Calculated properties

rev-vdW-DF2 predicts that Zr substituting for one Si atom in the outermost atomic layer of Si-terminated Mo₃Si(110) has a vertical position of Zr above the clean surface's outermost atoms of 0.44 angstrom, a shift of Zr from its lattice site of 0.45 angstrom, a r(Zr–nearest Mo) of 2.78 angstrom, a Zr Bader charge of 0.83 e and a maximal displacement magnitude among host atoms of 0.09 angstrom.
rev-vdW-DF2 predicts that a single Zr-for-Si substitution 3.0 Å under the mixed Co–Si termination of CoSi(100) has a vertical position of Zr above the clean surface's outermost atoms of -2.82 angstrom, a shift of Zr from its lattice site of 0.17 angstrom, a r(Zr–nearest Co) of 2.46 angstrom, a r(Zr–nearest Si) of 2.71 angstrom, a Zr Bader charge of 1.36 e and a maximal displacement magnitude among host atoms of 0.38 angstrom.